According to optB86b-vdW on r²SCAN geometries, Mn on Al's site in CuAl2 [I4/mcm] (remark: not checked against measurements) has a solution energy (against bulk Mn and bulk Al) of 0.67 eV.
According to r²SCAN+rVV10, the reaction Si-CH3 + HBr → Si-Br + CH4 of one molecule with one Si-CH3 bond in hydrogenated amorphous silicon carbonitride (SiCN:H) with 39% H (modelled as Si36N22C28H54) (at one 1.86 Å bond picked as typical, with the attacked Si bonded to 2 N and 2 C, and the leaving C to 3 H and 1 Si at angles of 110°, 110° and 113° to the bond, in the product) (remark: the glass is a bond-switching model) has a distance from the attacked Si to the molecule's Br of 2.26 Å.
At the RPBE + Boltzmann transport with electron-phonon scattering level, LuPtP [P-6m2] (remark: the same calculation in r2SCAN missed its lab check on Hall coefficients for a constant mean free path; the lattice has imaginary phonons at 295 K in one or more functionals) shows an ordinary weak-field Hall coefficient at 295 K (negative if electron-like) (field along a) of -0.704 ×10⁻¹⁰ m³/C, an ordinary weak-field Hall coefficient at 295 K (negative if electron-like) (field along c) of 12.8 ×10⁻¹⁰ m³/C, an ordinary weak-field Hall coefficient at 295 K (negative if electron-like) (averaged over directions) of 3.81 ×10⁻¹⁰ m³/C and a phonon-limited Hall mobility at 295 K (from the means over directions) of 11 cm²/(V s).
According to LAK on r²SCAN geometries, an O atom (bonded to 2 In, 1 Ga and 1 Zn; 3.74 Å from the defect) at interstitial H (charge -1; as H on metal; nearest metals In at 1.9 Å, Zn at 2.0 Å, In at 2.0 Å, Ga at 3.2 Å and In at 3.5 Å) in amorphous indium gallium zinc oxide with an atomic ratio of In:Ga:Zn = 4:1:1 (remark: such values missed their lab check; a learned potential made the glass; usually not the lowest form at this charge) has a quadrupole coupling C_Q of ¹⁷O of 2.39 MHz.
At the r²SCAN+rVV10 level, a surface Mo atom (bonded to 2 O and 10 Mo, and to N of the adsorbate; 1.0 Å below the adsorbate-free surface's top heavy atom) beside intact adsorbed imidazole on Mo(110)-(2×1)-O (θ = 1/2, 3-fold hollow sites) (θ = 0.89 nm⁻²) (remark: at best metastable, as a reacted form is lower) shows a shortest bond length Mo-O of 2.05 Å, a longest bond length Mo-O of 2.09 Å, a shortest bond length Mo-Mo of 2.58 Å, a longest bond length Mo-Mo of 3.24 Å and a bond length Mo-N (to the adsorbate) of 2.30 Å.
According to r²SCAN+rVV10, Y,Ta-codoped polar orthorhombic Hf0.5Zr0.5O2 (Pca2₁) with 6.25% Y and 6.25% Ta on the cation sites (zero external stress, one special quasi-random Hf14Zr14Y2Ta2O64 cell, domain-wall-free switching with interchange of the spacer and polar layers) (remark: another path to the same state is lower) has a volume per cation site (at the transition state) of 35.96 Å³ and a calculated band gap (at the transition state) of 4.66 eV.
At the r²SCAN+rVV10 level, Al0.75Sc0.25N in the zinc blende structure with magnesium occupying 12.5% of the cation sites and compensating vacancies at 4.17% of the nitrogen sites (zero stress, one Al30Sc12Mg6N46 special quasirandom structure (SQS)) shows a mean Bader charge of Al of 2.47 e, a mean Bader charge of Sc of 1.86 e, a mean Bader charge of Mg of 1.66 e and a mean Bader charge of N of -2.31 e.
According to r²SCAN, an In atom (bonded to 5 O; 2.26 Å from the defect) at an O vacancy holding one H (charge -1; as H on metal; the missing O was bonded to 4 In; nearest metals In at 2.2 Å, In at 2.2 Å, In at 2.2 Å, In at 2.3 Å and In at 3.6 Å) in amorphous indium gallium zinc oxide with an atomic ratio of In:Ga:Zn = 10:1:1 (remark: such values missed their lab check, which had only other elements; a learned potential made the glass; it may ionize in a larger cell; metals trap two of the electrons, and in HSE06 such forms are almost never as stable as charge +1) has a quadrupole coupling C_Q of ¹¹⁵In of -223 MHz and a field-gradient asymmetry η of 0.63.
At the PBEsol ΔSCF on r²SCAN+rVV10 geometries level, an O atom (in ClMoO2; bonded to Mo, and to W of the surface; one of 2 alike) of reacted MoO2Cl2 (split into ClMoO2 (on W) and Cl (on W)) on clean W(110) (θ = 0.88 nm⁻²) (remark: its lab check passed, but had no case like this; other products may be lower) shows a core-level O 1s binding energy (from the Fermi level, calibrated to one measured line) of 530.23 eV.
According to RPBE//rev-vdW-DF2, the dissociation of adsorbed CH3CHCHC into adsorbed CH2CHCHC and H on Ir(211) has an activation barrier from the adsorbed reactant of 0.70 eV.
At the r²SCAN+rVV10 level, the etch step (*Si)2(*SiH)SiF + HF(g) + H2O(g) → (*Si)(*SiH)SiF2 + *SiH + H2O(g) (HF breaking the Si-Si back bond, with H2O as the proton's relay; biaxially strained by -2%) on Si(100)-(2×1), with one H on each dimer atom (1.14 nm² cell) shows a change in the cell's outward dipole (after the step, with any gaseous product gone, from the surface before the step) of -0.10 e Å.
At the r²SCAN molecular dynamics level, one impact of a neutral 6.8 eV Xe atom on bare Pt(111) (incident at 45° from the normal, on a line that passes 0.92 Å from Pt at the top and 1.05 Å from Pt at the top, slab at 0 K, depths below the host's highest atom, negative above it) (remark: one trajectory, not a mean) shows a depth of the projectile (at 123.1 fs) of -1.95 Å, a depth of the projectile (at 140.4 fs) of -2.03 Å, a depth of the projectile (at 199.7 fs) of -2.86 Å, a depth of the projectile (at 228.5 fs) of -3.31 Å, a depth of the projectile (at 257.2 fs) of -3.76 Å and a depth of the projectile (at 315.1 fs) of -4.65 Å.
According to transition-state theory on RPBE//r²SCAN+rVV10, the reaction SiH2CH3* → SiH* + CH4(g) (elimination from an adsorbed fragment; the group's CH3 leaves with one of its own H atoms) at the two atoms of one dimer (Ge-SiH2CH3 and Ge-H) on otherwise H-covered Ge(001)-2×1 (2.56 nm² cell) (remark: not checked against measurements) has a log10 of the rate constant of crossing the barrier in s⁻¹ (from the start of the path, 300 °C) of -10.4, a log10 of the rate constant of crossing the barrier in s⁻¹ (from the start of the path, 400 °C) of -6.9 and a log10 of the rate constant of crossing the barrier in s⁻¹ (from the start of the path, 500 °C) of -4.3.
At the r²SCAN+rVV10 level, SiMe3Cl adsorbed on TiN(111), with a full layer of O in the places of the next N (coverage 1.08 per nm², intact) (remark: an idealized termination) shows a deformation energy of the surface of 0.00 eV, a deformation energy of the adsorbate of 0.00 eV, an interaction energy of the deformed adsorbate and surface of -0.39 eV and a nonlocal dispersion term of the adsorption energy of -0.33 eV.
At the HSE06 on r²SCAN+rVV10 geometries level, layered hexagonal (held flat) AlN with Gd on 8.33% of the cation sites (clamped to the wurtzite phase's (0001) plane at +1% biaxial strain, one quasi-random Al44Gd4N48 cell) (remark: not checked against measurements; 4f levels left out) shows a highest filled level relative to the wurtzite film's (aligned at the anions) of 1.17 eV and a lowest empty level relative to the wurtzite film's (aligned at the anions) of 0.01 eV.
According to harmonic transition-state theory on rev-vdW-DF2, the decomposition of chemisorbed or physisorbed SiH3I to surface-bound SiH2I and H on Ni/Si-terminated NiSi(111) (remark: this method missed its lab check on barriers; DFT didn't follow the whole path) has a log10 of the forward rate constant in s⁻¹ (200 °C) of 10.3, a log10 of the forward rate constant in s⁻¹ (300 °C) of 10.5, a log10 of the forward rate constant in s⁻¹ (400 °C) of 10.7, a log10 of the backward rate constant in s⁻¹ (300 °C, per site at unit coverages) of 0.4 and a log10 of the reaction probability per collision from the gas (300 °C) of -0.8.
According to rev-vdW-DF2 on r²SCAN+rVV10 geometries, the reaction Si-H + H2O → Si-OH + H2 of one molecule with one Si-H bond in hydrogenated amorphous Si network (H12Si108) in which 10% of the atoms are H (at one 1.5 Å bond picked for a low product, with the attacked Si bonded to 1 H and 3 Si, and the leaving H to 1 Si) (remark: the same calculation in r2SCAN+rVV10 missed its lab check on reaction energies; a learned potential made the glass; some cells of the glass have a lower form) has a reaction energy (from the free gas and the empty glass, with the by-product removed to the gas, negative if favourable) of -0.67 eV.
According to ωB97M(2)//PBE0-D3(BJ), the gas-phase reaction Ag(NMe2) → AgH + MeN=CH2 (remark: not checked against measurements) has an activation enthalpy at 298 K (one step) of 147.6 kJ/mol.
At the GGA-PBEsol level, zinc blende AlN with Mg on 16.7% of the cation sites and Ta on 8.33% of the cation sites (stress-free, one quasi-random Al36Mg8Ta4N48 cell) (remark: not checked against measurements) shows a lattice constant a of 4.469 Å.
According to r²SCAN, the Σ3 (111)[1-10] symmetric tilt grain boundary in CsCl-type IrAl with interstitial H (optimal segregation site, A = 0.62 nm² per solute atom) has a shortest H-Ir distance from the solute of 1.77 Å, a shortest H-Al distance from the solute of 2.25 Å, a Bader charge of the H solute of -0.30 e and a Voronoi volume of the H solute of 10.2 Å³.
According to RPBE//rev-vdW-DF2, the Rh2Si(1 0 2) surface [Pnma] (outer planes as cut: Rh/Rh/Rh/Rh at depths of 0.0/0.1/0.3/0.7 Å, axes: 5.5 × 3.9 × 7.4 Å) (remark: not checked against measurements) has a work function of 4.39 eV.
According to r²SCAN on HSE06 geometries, F at the O position paired with a Ga vacancy in β-Ga2O3 [C2/m] (defect charge -1, electron spin 1/2, Ga site with 4 bonds to O averaging 1.84 Å plus O site with 3 bonds to Ga averaging 1.91 Å, symmetry close to Cs) has a net spin on all the F atoms of 0.00 electrons, a net spin on all the Ga atoms of -0.02 electrons and a net spin on all the O atoms of 1.02 electrons.
According to scalar-relativistic MP2, an isolated system of one neutral krypton atom and one neutral lutetium atom (lowest electronic state found, head-on collision, vs. center-of-mass energy) (remark: not checked against measurements) has a distance of closest approach (at 1000 eV) of 0.678 Å.
At the scalar-relativistic r²SCAN level, an isolated pair of neutral Ne and In atoms (lowest electronic state found) shows a highest occupied orbital energy (1.8 Å apart) of -2.84 eV, a highest occupied orbital energy (2 Å apart) of -2.87 eV, a highest occupied orbital energy (2.2 Å apart) of -2.91 eV, a highest occupied orbital energy (2.4 Å apart) of -2.95 eV, a highest occupied orbital energy (2.6 Å apart) of -2.98 eV and a highest occupied orbital energy (2.8 Å apart) of -3.00 eV.
According to r²SCAN ΔSCF, an O atom (neighbours Zn at 1.91 Å (which has 4 O), In at 2.03 Å (4 O), In at 2.12 Å (5 O)) in amorphous indium gallium zinc oxide with an atomic ratio of In:Ga:Zn = 3:1:2 (quenched structure 3, no defects) (remark: not checked against measurements; a learned potential made the glass) has a core-level O 1s binding-energy shift (relative to its element's mean in the defect-free film) of -0.04 eV.
At the r²SCAN+rVV10 level, the P21/c monoclinic phase of ZrO2 with Gd dopants at 6.25% of cation sites and charge-neutralizing O vacancies at 1.56% of sites (in-plane cell vectors of the polar phase's (001) plane scaled by 0% biaxial strain, own orientation of lowest energy, one special quasi-random Zr30Gd2O63 cell) (remark: not checked against measurements) shows an energy relative to the polar Pca21 film of -15.1 meV per formula unit.
At the DD-RSH-CAM level, Si at the W position in 2H-WS2 shows a zero phonon line (hole capture at charge -2) of 0.86 eV, a relaxation energy (hole capture at charge -2) of 0.05 eV, an emission peak if radiative (hole capture at charge -2) of 0.81 eV and an emission width at 300 K (hole capture at charge -2) of 0.11 eV.
At the harmonic transition-state theory on rev-vdW-DF2 level, the surface reaction Al(CH3)2* + TaI5* ⟶ Al(CH3)2I* + TaI4* on the Al-terminated Al3Ta(110) slab (remark: this method missed its lab check on barriers; a lower minimum lies just before the saddle; further bonds break past the saddle) shows a log10 of the forward rate constant in s⁻¹ (200 °C, per site at unit coverages) of 13.0, a log10 of the forward rate constant in s⁻¹ (300 °C, per site at unit coverages) of 13.0 and a log10 of the forward rate constant in s⁻¹ (400 °C, per site at unit coverages) of 12.9.
At the scalar-relativistic r²SCAN level, an isolated pair of neutral Cu and Rh atoms (lowest electronic state found, positive if the Rh end is positive) shows a dipole moment (2.2 Å apart) of 0.64 D.
According to transition-state theory on r²SCAN+rVV10, HfCl4 adsorbed on a full inhibitor layer of benzotriazole (bound by benzotriazole + OH* → C6H4N3* + H2O; 2.1 per nm²) on a-SiO2 with a surface OH coverage of 4.1 per nm² (supercell area 1.45 nm², p_gas = 10 Pa) (remark: not checked against measurements; one patch of a glass that a learned potential made; the slab has a lower form; with estimated vibrations) has a log10 of the equilibrium fractional coverage by the intact molecule, ignoring reactions (250 °C) of -2.2.
According to r²SCAN+rVV10, wz-AlN:Ca,Ti with 8.33% Ca and 8.33% Ti as percentages of all cation sites (zero stress, one Al40Ca4Ti4N48 special quasirandom structure (SQS)) has a static permittivity perpendicular to c (at fixed strain) of 9.00 and a static permittivity along c (at fixed strain) of 11.31.
At the DD-RSH-CAM level, an interstitial Na atom in MgAl2O4 spinel [Fd-3m] (remark: a lower state may be missing; this method missed its lab check) shows a highest stable charge of 1 e and a lowest stable charge of 0.00 e.